Calculated properties

Calculations on the vapor-phase protolysis CpRh(CH2=CH2)2 + CH3CH2OH → Rh(CH3CH2O)(C2H4)2 + CpH with ωB97M-V//ωB97X-D3(BJ) (remark: this method missed its lab check on transition metals' reaction enthalpies) yield a reaction enthalpy at 298 K of 164.2 kJ/mol, a Gibbs energy of reaction at 100 °C and 1 bar of 162.1 kJ/mol, a Gibbs energy of reaction at 200 °C and 1 bar of 161.9 kJ/mol, a Gibbs energy of reaction at 300 °C and 1 bar of 161.7 kJ/mol and a Gibbs energy of reaction at 400 °C and 1 bar of 161.7 kJ/mol.
Calculations on MoO2Br2 adsorbed on Si-terminated tetragonal MoSi2(112) precovered with 4.0 N(CH3)2 per nm² (1.24 nm² cell) with rev-vdW-DF2 (remark: the surface itself rearranges) yield a net Bader charge on the adsorbate of -2.89 e, a work function change on adsorption of 0.54 eV and a highest harmonic wavenumber of the adsorbate of 637 cm-1.
Calculations on Ta on Al's site in ScAl [Pm-3m] with r²SCAN yield a Bader charge of Ta of -1.29 e, a magnetic moment of Ta of 0 μB, a relaxation volume of 5.2 Å³, a shortest Ta-Sc distance of 2.93 Å and a shortest Ta-Al distance of 3.24 Å.
Calculations on gaseous Pt(CO)2(CNMe) (name: dicarbonyl(methyl isocyanide)platinum) with G0W0@ωB97X-D3(BJ)//ωB97X-D3(BJ) (remark: not checked against measurements) yield a binding energy of occupied level 13 (counted from the highest, with levels of like energy grouped) of 18.9 eV, a binding energy of occupied level 14 (counted from the highest, with levels of like energy grouped) of 25.4 eV, a binding energy of occupied level 15 (counted from the highest, with levels of like energy grouped) of 30.3 eV and a binding energy of occupied level 16 (counted from the highest, with levels of like energy grouped) of 34.3 eV.
Calculations on gaseous ZrF4(SMe2) (name: (dimethyl sulfide)tetrafluorozirconium) with binary-encounter-Bethe (BEB) theory on G0W0 levels//ωB97X-D3(BJ) (remark: not checked against measurements) yield an electron-impact ionization rate coefficient (Maxwellian electrons, kT = 2 eV) of 1.7e-16 m³/s, an electron-impact ionization rate coefficient (Maxwellian electrons, kT = 3 eV) of 1.8e-15 m³/s, an electron-impact ionization rate coefficient (Maxwellian electrons, kT = 5 eV) of 1.5e-14 m³/s and an electron-impact ionization rate coefficient (Maxwellian electrons, kT = 10 eV) of 9.7e-14 m³/s.
With B3LYP-D4/C-PCM, we obtain for the second transition state in the aqueous cleavage of the Si-H bond of Si(SiH3)3-H (a cluster model of silicon) by HF2⁻ (4 further explicit waters, etchant at 1 mol/L, associative path; at this point: Si-H breaks and H transfer) a Si-H distance (bond to the leaving group) of 1.923 Å and a magnitude of the imaginary frequency of 399 cm-1.
With r2SCAN+rVV10, we obtain for a slab of Pca2_1 Hf0.5Zr0.5O2(111) in contact on both sides with the (111) surface of short-circuited platinum electrodes (6 cation planes thick, ordered alloy, fcc Pt strained to fit the film, abrupt single-domain model, polarization counted from cubic fluorite, with 1/2 N added for each outermost cation at its top interface, polarized toward the top interface) (remark: not checked against measurements; an electrode reconstructed) an out-of-plane zero-field polarization of the structure in the film's middle (counted from cubic fluorite) of 29.1 μC/cm², an electric displacement field in the film's middle of 28.1 μC/cm² and an out-of-plane strain in the film's middle (relative to the bulk at the same in-plane lattice) of 0.1 %.
With HSE06 on r2SCAN geometries, we obtain for cleavage on the (100) plane of KTaO3 [Pm-3m] (cubic perovskite structure, cleaved across a 2.00 Å interlayer gap, exposing an K,O layer on one surface and an Ta,O layer on the opposite surface) (remark: not checked against measurements; may depend on the slab's thickness) a relaxed work of separation (both faces together, in the 1×1 cell) of 2.31 J/m².
With rev-vdW-DF2, we obtain for the band of the O-C stretch of CH3 bonded to O (the 3rd highest in wavenumber of 3 such; one mode per cell) at the reacting site before the step O-Hf(OMe)3* + H2S → O-Hf(OMe)2(SH)* + MeOH (earlier: Hf(OMe)4 monomer binds at O-H and loses OMe as MeOH) on α-cristobalite SiO2(101) with 4.9 single silanols per nm² (1.6 nm² cell) (remark: not checked against measurements) an infrared intensity (per cell, field normal to the surface) of 0.0 km/mol.
Calculations on a recoiling Al atom in AlSb [F-43m] (15.7 eV PKA bonded to 4 Sb, 144-atom supercell, 0 K, recoil along [1 1 0.17], 28° from the direction to a bonded neighbor, impact parameter 0.5 Å relative to the Al atom 4.3 Å ahead, single trajectory) with r²SCAN (remark: not checked against measurements) yield a potential energy over the perfect crystal's (at the trajectory's highest frame) of 13.29 eV.
With ωB97X-D3(BJ), we obtain for the reactant complex of the gas-phase ligand exchange TiH3F + BH3 → TiH4 + BH2F (singlet) a H-B Mayer bond order (additional bond between the two reactants) of 0.71 and a total Hirshfeld charge on the first reactant's atoms of 0.10 e.
Calculations on the etch step (*Ge)(*Si)(*SiF)GeF + H(g) → (*Ge)(*Si)GeHF + *SiF• (H• breaking the Ge-Si dimer bond, from the Ge side) on Si0.5Ge0.5(100)-(2×1):F (one F per dimer atom) (at a site with one Ge that starts bonded to F at 1.75, Si at 2.40, Si at 2.47 and Ge at 2.44 Å, whose 2.47 Å bond breaks, 1.22 nm² cell) with HSE06-D3(BJ)//r2SCAN+rVV10 (remark: not checked against measurements; one random arrangement of the alloy) yield a reaction energy (from the separated reactants to the product, at the best site found) of -1.37 eV.
With RPBE, we obtain for an intact Al-O bond near the interface of amorphous Al2O3 on single-layer WSe2 (1.8 Å into the amorphous Al2O3 from interface 1, total charge 0, reaction: among the atoms of Al-O + H2, a step that breaks Al-O and H-H and forms Al-H, Al-O and O-H) (remark: one path at one site in one model; not checked against measurements) a reaction energy (final less initial state) of 0.41 eV.
Calculations on a surface Hf atom (bonded to 3 O and 3 F, and to F of the adsorbate; 2.7 Å below the adsorbate-free surface's top heavy atom) beside intact adsorbed HF on amorphous HfO2 with 6.7 F per nm² (coverage 0.84 per nm²) with HSE06 ΔSCF on r2SCAN+rVV10 geometries (remark: its lab check passed, but had no case like this; one small patch, and a learned potential made the glass; the surface is metastable, as it has a lower form; at best metastable, as a reacted form is lower; a bond of the surface opens; less sure for a transition metal in a compound) yield a core-level Hf 4f7/2 binding-energy shift (relative to the substrate's own line) of 0.85 eV.
Calculations on hydroxylated α-Al2O3(1-102), with 4.1 terminal OH and 4.1 bridging OH per nm², after adsorbing 0.8 HCl per nm² (1.22 nm² cell) with HSE06//r2SCAN+rVV10 (remark: the starting surface has a lower form) yield a highest occupied level of the slab's upper half (relative to vacuum) of -7.50 eV and a lowest unoccupied level of the slab's upper half (relative to vacuum) of -1.20 eV.
Calculations on tungsten interstitial in amorphous Ru46W28N26 (relaxation started from the biggest holes in the network, averaged over sites) with r²SCAN (remark: a learned potential made the glass) yield a Bader charge of W (at rest) of 1.42 e, a Bader volume of W (at rest) of 12.7 Å³, a magnetic moment of W (at rest) of 0 μB and a distance from W to its nearest atom (at rest) of 2.01 Å.